Within HSE06 hybrid DFT, an As atom (bonded to 2 Ga at 2.39 to 2.48 Å and 1 Al at 2.56 Å; 4.8 Å from the defect's centre; 0.7 Å into the GaAs from the interface) at an As dangling bond (backed by two Ga and one Al) (charge -1; 0.7 Å into the GaAs from the interface) in a stack of Al2O3 film on the As-terminated GaAs(001) substrate (remark: one small model of the interface) is found to have an IAO atomic charge of arsenic in the electronic ground state of -0.33 e.